Computed values

Cd5ZnS3Se3 (No. 146) was studied in DFT-PBEsol (remark: without LO-TO splitting), where its highest-frequency Γ mode without LO–TO splitting equals 278 cm-1.
Ga5Al2P3Sb4 (No. 160) (at a pressure of 6 GPa) was studied in PET-OMAD-S+D3(BJ) (machine-learned potential) (remark: without LO-TO splitting), where its highest-frequency Γ mode without LO–TO splitting equals 475 cm-1.
InGa5B2Sb8 (No. 160) was studied in DFT (r2SCAN) (remark: without LO-TO splitting), where its highest-frequency Γ mode without LO–TO splitting equals 548 cm-1.
LaMo2Ga2C (No. 123) was studied in DFT (r2SCAN) (remark: without LO-TO splitting), where its highest-frequency Γ mode without LO–TO splitting equals 577 cm-1.
RuRh4Al5 (No. 123) was studied in DFT-PBEsol (remark: without LO-TO splitting), where its highest-frequency Γ mode without LO–TO splitting equals 409 cm-1.
Within HSE03, In2Ga2N3As (Pmm2) (remark: without LO-TO splitting) is found to have a highest-frequency Γ mode without LO–TO splitting of 568 cm-1.
SrMg2O3 (No. 71) was studied in DFT-PBEsol (remark: without LO-TO splitting), where its highest-frequency Γ mode without LO–TO splitting equals 557 cm-1.
ScPdCuZn (No. 216) was studied in MACE-MPA-0 (machine-learned potential) (remark: without LO-TO splitting), where its highest-frequency Γ mode without LO–TO splitting equals 206 cm-1.
Within PET-OMAD-S (machine-learned potential), In2Al3As4Bi (No. 160) (remark: without LO-TO splitting) is found to have a highest-frequency Γ mode without LO–TO splitting of 350 cm-1.
Within PET-OMAD-S (machine-learned potential), ScZrRu2 (No. 225) (remark: without LO-TO splitting) is found to have a highest-frequency Γ mode without LO–TO splitting of 258 cm-1.
InGa2As3 (I-4m2) was studied in DFT (r2SCAN) (remark: without LO-TO splitting), where its highest-frequency Γ mode without LO–TO splitting equals 256 cm-1.
Ga2InB2P5 (No. 8) was studied in MACE-MPA-0 (machine-learned potential) (remark: without LO-TO splitting), where its highest-frequency Γ mode without LO–TO splitting equals 499 cm-1.
SrPd2SiSb (No. 107) was studied in rev-vdW-DF2 (remark: without LO-TO splitting), where its highest-frequency Γ mode without LO–TO splitting equals 273 cm-1.
Within PET-OMat-S (machine-learned potential), CoNi2Pd (No. 166) (remark: without LO-TO splitting) is found to have a highest-frequency Γ mode without LO–TO splitting of 286 cm-1.
Within MACE-MPA-0 (machine-learned potential), SrNiRuGe2 (I-4m2) (-3% biaxial strain in the (001) plane) (remark: without LO-TO splitting) is found to have a highest-frequency Γ mode without LO–TO splitting of 239 cm-1.
Ge3As4 (No. 215) was studied in DFT-PBEsol (remark: without LO-TO splitting), where its highest-frequency Γ mode without LO–TO splitting equals 271 cm-1.